Computed values

crystal	space group	method	remark	alloy formation enthalpy from the P63/mmc parent compounds LiO and LiS [meV atom⁻¹]
Li2SO	P6_3mc, No. 186	DFT-r2SCAN	doubtful: it includes the strain energy of another functional's geometry	87.00